Calculated properties

Mg3PdAl3Ge2 (space group P-62m), (10-10) surface, 17.5 Å film; hybrid DFT (HSE06); calculated band gap: 0.00 eV
CaV2O6(001) surface (space group C2/c), 8.3 Å film; DFT (PBEsol); calculated band gap: 2.54 eV
Mg2La4HgSn (space group Pmmm); r2SCAN+D3(BJ); calculated band gap: 0.00 eV
YAuCuSi2, (100) film, about 10 Å thick, with Ag for the outermost Au; HISS; calculated band gap: 0.00 eV
Y5ScGa2O2 (space group Amm2); DFT (PBEsol); calculated band gap: 0.00 eV
Ni4Au3(100) surface (space group I4/mmm), 5.5 Å film; hybrid DFT (HSE06); calculated band gap: 0.00 eV
LaY5Sb3As3 (space group Cm); hybrid DFT (HSE06); calculated band gap: 0.00 eV
Fe2Al(0001) surface (space group P-3m1), 12.7 Å film; hybrid DFT (HSE06); calculated band gap: 0.00 eV
BaMnNiP2 (space group I-4m2); DFT (LDA); calculated band gap: 0.00 eV
Pb3SrO4 (space group Cmmm); hybrid DFT (HSE06); calculated band gap: 0.52 eV
Y3Cu2Ag (space group P4/mmm); hybrid DFT (HSE06); calculated band gap: 0.00 eV
Sc2Zn2Sn(100) surface (space group P4/mbm), 6.8 Å film; DFT (r2SCAN); calculated band gap: 0.00 eV
Mg3ZnGe2O8 (space group R-3m); evGW0@r2SCAN; calculated band gap: 5.42 eV
BaPd4Ge4(001) surface (space group I4/m), 7.2 Å film; DFT (PBEsol); calculated band gap: 0.00 eV
RbVOI4 (space group C2/m); PBEsol+DMFT; calculated band gap: 0.00 eV
pyrochlore Sc2Si2O7; DFT (PBEsol); calculated band gap: 3.81 eV